Simulation summary

| Compound | Symmetry | Theory | DOS within ~0.2 eV of E_F [states/eV per atom] |
|---|---|---|---|
| W2Ru5Co | Amm2 | r2SCAN+rVV10 | 0.832 |